DFT results

At the HSE06 hybrid DFT level, a defect pair of a phosphorus dopant on a silicon site and a scandium dopant on a silicon site in 4H-carborundum (4H polytype, charge +1, spin 1/2, on the quasi-cubic site of Si and the quasi-cubic site of Si, about C1 symmetry, nucleus: Si with 4 C at 1.87 to 1.88 Å, 1.87 Å from the atom with the most spin) (remark: the isotropic part lacks core polarization) shows a ²⁹Si a_iso of 26.6 MHz and a ²⁹Si dipolar hyperfine coupling T (A∥ = a_iso + 2T) of -0.65 MHz.